Simulation summary

With PBEsol (partly with r2SCAN force constants) + T-matrix and Boltzmann transport, we obtain for a Ta-for-C substitution (Ta_C) in zinc blende silicon carbide (charge state +1, off-center Ta, free-carrier scattering neglected, defect concentration 1×10²⁰ cm⁻³) (remark: the same calculation in r2SCAN missed its lab check on dopants that give free carriers; from a small supercell, whose images affect the defect strongly) a mean phonon-defect scattering rate at 2 THz (mass perturbation only) of 4.6 ns⁻¹, a mean phonon-defect scattering rate at 3 THz (mass perturbation only) of 67 ns⁻¹, a mean phonon-defect scattering rate at 4 THz (mass perturbation only) of 770 ns⁻¹, a mean phonon-defect scattering rate at 6 THz (mass perturbation only) of 120 ns⁻¹, a mean phonon-defect scattering rate at 8 THz (mass perturbation only) of 66 ns⁻¹ and a mean phonon-defect scattering rate at 12 THz (mass perturbation only) of 94 ns⁻¹.

Calculations on a Ti-for-In substitution (Ti_In) in indium gallium zinc oxide [R3m, no. 160] (ordered host, 1×10²⁰ defects per cm³ in charge state +1, excluding free-carrier scattering) with PBEsol (partly with r2SCAN force constants) + T-matrix and Boltzmann transport (remark: the same calculation in r2SCAN missed its lab check on dopants that give free carriers; the change in the bonds probably reaches beyond the atoms calculated; the real, disordered material conducts heat much less well) yield a mean phonon-defect scattering rate at 0.5 THz (mass perturbation only) of 0.0055 ns⁻¹, a mean phonon-defect scattering rate at 1 THz (mass perturbation only) of 0.083 ns⁻¹, a mean phonon-defect scattering rate at 1.5 THz (mass perturbation only) of 0.45 ns⁻¹, a mean phonon-defect scattering rate at 2 THz (mass perturbation only) of 0.98 ns⁻¹, a mean phonon-defect scattering rate at 3 THz (mass perturbation only) of 10 ns⁻¹ and a mean phonon-defect scattering rate at 4 THz (mass perturbation only) of 20 ns⁻¹.

Calculations on Re on Al's site in wurtzite AlN [P63mc] (charge +2, 2 unpaired electrons, no free-carrier scattering, 1e20 defects/cm³) with PBEsol (partly with r2SCAN force constants) + T-matrix and Boltzmann transport (remark: the same calculation in r2SCAN missed its lab check on dopants that give free carriers; leaves out scattering by the defect's spin or reorientation) yield a mean phonon-defect scattering rate at 2 THz (mass perturbation only) of 9.5 ns⁻¹, a mean phonon-defect scattering rate at 3 THz (mass perturbation only) of 210 ns⁻¹, a mean phonon-defect scattering rate at 4 THz (mass perturbation only) of 410 ns⁻¹, a mean phonon-defect scattering rate at 6 THz (mass perturbation only) of 72 ns⁻¹, a mean phonon-defect scattering rate at 8 THz (mass perturbation only) of 65 ns⁻¹ and a mean phonon-defect scattering rate at 12 THz (mass perturbation only) of 72 ns⁻¹.

Calculations on a Fe-for-Al substitution (Fe_Al) in corundum (alumina) (neutral defect with 5 unpaired electrons, concentration 1 × 10²⁰ cm⁻³) with r2SCAN + T-matrix and Boltzmann transport (remark: this method missed its lab check; leaves out scattering by the defect's spin or reorientation) yield a mean phonon-defect scattering rate at 2 THz (mass perturbation only) of 0.089 ns⁻¹, a mean phonon-defect scattering rate at 3 THz (mass perturbation only) of 0.55 ns⁻¹, a mean phonon-defect scattering rate at 4 THz (mass perturbation only) of 2.4 ns⁻¹, a mean phonon-defect scattering rate at 6 THz (mass perturbation only) of 39 ns⁻¹, a mean phonon-defect scattering rate at 8 THz (mass perturbation only) of 73 ns⁻¹ and a mean phonon-defect scattering rate at 12 THz (mass perturbation only) of 34 ns⁻¹.

Calculations on Se on Ge's site in zinc-blende GeSi [F-43m] (ordered model, charge +2, no free-carrier scattering, 1e20 defects/cm³) with PBEsol (partly with r2SCAN force constants) + T-matrix and Boltzmann transport (remark: the same calculation in r2SCAN missed its lab check on dopants that give free carriers; from a small supercell, whose images affect the defect strongly; the real, disordered material conducts heat much less well) yield a mean phonon-defect scattering rate at 0.5 THz (mass perturbation only) of 9.2e-05 ns⁻¹, a mean phonon-defect scattering rate at 1 THz (mass perturbation only) of 0.0017 ns⁻¹, a mean phonon-defect scattering rate at 1.5 THz (mass perturbation only) of 0.011 ns⁻¹, a mean phonon-defect scattering rate at 2 THz (mass perturbation only) of 0.067 ns⁻¹, a mean phonon-defect scattering rate at 3 THz (mass perturbation only) of 0.81 ns⁻¹ and a mean phonon-defect scattering rate at 4 THz (mass perturbation only) of 0.71 ns⁻¹.

With r2SCAN + T-matrix and Boltzmann transport, we obtain for a Ti-for-Ga substitution (Ti_Ga) in ZB gallium arsenide (charge state +1, free-carrier scattering neglected, defect concentration 1 × 10²⁰ cm⁻³) (remark: this method missed its lab check on dopants that give free carriers) a mean phonon-defect scattering rate at 0.5 THz (mass perturbation only) of 0.0011 ns⁻¹, a mean phonon-defect scattering rate at 1 THz (mass perturbation only) of 0.020 ns⁻¹, a mean phonon-defect scattering rate at 1.5 THz (mass perturbation only) of 0.15 ns⁻¹, a mean phonon-defect scattering rate at 2 THz (mass perturbation only) of 1.0 ns⁻¹, a mean phonon-defect scattering rate at 3 THz (mass perturbation only) of 5.4 ns⁻¹ and a mean phonon-defect scattering rate at 4 THz (mass perturbation only) of 0.88 ns⁻¹.

Calculations on a Mg-for-Si substitution (Mg_Si) in β-silicon nitride [P63/m, no. 176] (charge state -2, free-carrier scattering neglected, defect concentration 1 × 10²⁰ cm⁻³) with r2SCAN + T-matrix and Boltzmann transport (remark: this method missed its lab check on dopants that give free carriers; this method makes the pure crystal's conductivity far too high) yield a mean phonon-defect scattering rate at 2 THz (mass perturbation only) of 0.0023 ns⁻¹, a mean phonon-defect scattering rate at 3 THz (mass perturbation only) of 0.016 ns⁻¹, a mean phonon-defect scattering rate at 4 THz (mass perturbation only) of 0.039 ns⁻¹, a mean phonon-defect scattering rate at 6 THz (mass perturbation only) of 0.25 ns⁻¹, a mean phonon-defect scattering rate at 8 THz (mass perturbation only) of 0.95 ns⁻¹ and a mean phonon-defect scattering rate at 12 THz (mass perturbation only) of 1.4 ns⁻¹.

With HSE06 (partly with r2SCAN force constants) + T-matrix and Boltzmann transport, we obtain for a P-for-O substitution (P_O) in wurtzite zinc oxide [P63mc, no. 186] (neutral charge state, 1 unpaired electron, defect concentration 1 × 10²⁰ cm⁻³) (remark: the same calculation in r2SCAN missed its lab check; leaves out scattering by the defect's spin or reorientation; the change in the bonds probably reaches beyond the atoms calculated; the longest shear waves are probably too slow) a mean phonon-defect scattering rate at 0.5 THz (mass perturbation only) of 0.00056 ns⁻¹ and a mean phonon-defect scattering rate at 1 THz (mass perturbation only) of 0.0081 ns⁻¹.

Calculations on a Sc-for-Ga substitution (Sc_Ga) in β-gallium oxide [C2/m, no. 12] (neutral defects on octahedrally coordinated Ga sites at 1×10²⁰ cm⁻³) with PBEsol (partly with r2SCAN force constants) + T-matrix and Boltzmann transport (remark: the same calculation in r2SCAN missed its lab check) yield a mean phonon-defect scattering rate at 1.5 THz (mass perturbation only) of 0.059 ns⁻¹, a mean phonon-defect scattering rate at 2 THz (mass perturbation only) of 0.22 ns⁻¹, a mean phonon-defect scattering rate at 3 THz (mass perturbation only) of 0.89 ns⁻¹, a mean phonon-defect scattering rate at 4 THz (mass perturbation only) of 6.9 ns⁻¹ and a mean phonon-defect scattering rate at 6 THz (mass perturbation only) of 13 ns⁻¹.

With PBEsol (partly with r2SCAN force constants) + T-matrix and Boltzmann transport, we obtain for a W-for-B substitution (W_B) in zinc blende boron nitride (charge state +1, 2 unpaired electrons, free-carrier scattering neglected, defect concentration 1 × 10²⁰ cm⁻³) (remark: the same calculation in r2SCAN missed its lab check on dopants that give free carriers; leaves out scattering by the defect's spin or reorientation; from a small supercell, whose images affect the defect strongly) a mean phonon-defect scattering rate at 3 THz (mass perturbation only) of 10 ns⁻¹, a mean phonon-defect scattering rate at 4 THz (mass perturbation only) of 93 ns⁻¹, a mean phonon-defect scattering rate at 6 THz (mass perturbation only) of 480 ns⁻¹, a mean phonon-defect scattering rate at 8 THz (mass perturbation only) of 110 ns⁻¹, a mean phonon-defect scattering rate at 12 THz (mass perturbation only) of 54 ns⁻¹ and a mean phonon-defect scattering rate at 16 THz (mass perturbation only) of 58 ns⁻¹.

Calculations on Se on Si's site in diamond cubic Si [Fd-3m] (charge +1, 1 unpaired electron, no free-carrier scattering, 1e20 defects/cm³) with PBEsol (partly with r2SCAN force constants) + T-matrix and Boltzmann transport (remark: the same calculation in r2SCAN missed its lab check on dopants that give free carriers; leaves out scattering by the defect's spin or reorientation; from a small supercell, whose images affect the defect strongly) yield a mean phonon-defect scattering rate at 1 THz (mass perturbation only) of 0.12 ns⁻¹, a mean phonon-defect scattering rate at 1.5 THz (mass perturbation only) of 0.77 ns⁻¹, a mean phonon-defect scattering rate at 2 THz (mass perturbation only) of 3.8 ns⁻¹, a mean phonon-defect scattering rate at 3 THz (mass perturbation only) of 100 ns⁻¹, a mean phonon-defect scattering rate at 4 THz (mass perturbation only) of 53 ns⁻¹ and a mean phonon-defect scattering rate at 6 THz (mass perturbation only) of 36 ns⁻¹.

With HSE06 (partly with r2SCAN force constants) + T-matrix and Boltzmann transport, we obtain for Ti on a lattice site (Ti_C) in cubic diamond (carbon) (charge state 0, 1×10²⁰ defects per cm³) (remark: the same calculation in r2SCAN missed its lab check; from a small supercell, whose images affect the defect strongly) a mean phonon-defect scattering rate at 4 THz (mass perturbation only) of 0.43 ns⁻¹, a mean phonon-defect scattering rate at 6 THz (mass perturbation only) of 2.9 ns⁻¹, a mean phonon-defect scattering rate at 8 THz (mass perturbation only) of 15 ns⁻¹, a mean phonon-defect scattering rate at 12 THz (mass perturbation only) of 290 ns⁻¹, a mean phonon-defect scattering rate at 16 THz (mass perturbation only) of 110 ns⁻¹ and a mean phonon-defect scattering rate at 24 THz (mass perturbation only) of 72 ns⁻¹.

Calculations on a Sn-for-Hf substitution (Sn_Hf) in m-hafnium oxide (charge state -2, free-carrier scattering neglected, defect concentration 1 × 10²⁰ cm⁻³) with PBEsol (partly with r2SCAN force constants) + T-matrix and Boltzmann transport (remark: the same calculation in r2SCAN missed its lab check on dopants that give free carriers; the host's anharmonic force constants fit less well than usual) yield a mean phonon-defect scattering rate at 1.5 THz (mass perturbation only) of 0.14 ns⁻¹, a mean phonon-defect scattering rate at 2 THz (mass perturbation only) of 0.50 ns⁻¹, a mean phonon-defect scattering rate at 3 THz (mass perturbation only) of 3.5 ns⁻¹, a mean phonon-defect scattering rate at 4 THz (mass perturbation only) of 15 ns⁻¹, a mean phonon-defect scattering rate at 6 THz (mass perturbation only) of 25 ns⁻¹ and a mean phonon-defect scattering rate at 8 THz (mass perturbation only) of 28 ns⁻¹.

With r2SCAN + T-matrix and Boltzmann transport, we obtain for a Cr-for-Ga substitution (Cr_Ga) in wurtzite gallium nitride (charge state +1, 2 unpaired electrons, free-carrier scattering neglected, defect concentration 1 × 10²⁰ cm⁻³) (remark: this method missed its lab check on dopants that give free carriers; leaves out scattering by the defect's spin or reorientation; the change in the bonds probably reaches beyond the atoms calculated) a mean phonon-defect scattering rate at 1 THz (mass perturbation only) of 0.0029 ns⁻¹, a mean phonon-defect scattering rate at 1.5 THz (mass perturbation only) of 0.015 ns⁻¹, a mean phonon-defect scattering rate at 2 THz (mass perturbation only) of 0.049 ns⁻¹, a mean phonon-defect scattering rate at 3 THz (mass perturbation only) of 0.28 ns⁻¹, a mean phonon-defect scattering rate at 4 THz (mass perturbation only) of 1.3 ns⁻¹ and a mean phonon-defect scattering rate at 6 THz (mass perturbation only) of 9.9 ns⁻¹.